Simulation summary

When Sr3Au3Zn8 (C2/m, no. 12) is calculated with r2SCAN, the worst-axis ρ_0λ is 22.1 ×10⁻¹⁶ Ω m².
We ran r2SCAN+U on Ba2Cu3O4Cl2 (I4/mmm) and found that its n(Cl 3p) per atom summed over filled states is 5.7 and its centroid of the occupied Cl 3p PDOS (E_VBM = 0) is -3.41 eV.